Simulation summary

compound & space group & functional & remark & top optical phonon [cm-1] \\
\hline
Mg$_3$Hg$_2$ZnTe$_6$ (magnesium mercury zinc telluride) & P3m1 & r²SCAN & without LO-TO splitting & 280 \\